unsupported 6-cation-layer ZrO2 (-111) slab cleaved from the monoclinic P21/c phase, 2 × H2O on each surface, 2 Al replacing Zr with 1 O vacancy per 44 Å², dopants in cation layer 1 by LDA on r2SCAN+rVV10 geometries (remark: the same calculation in r2SCAN+rVV10 missed its lab check; includes a lasting rearrangement of the host) -> segregation energy from the film's middle (negative if favorable) -1.076 eV per Al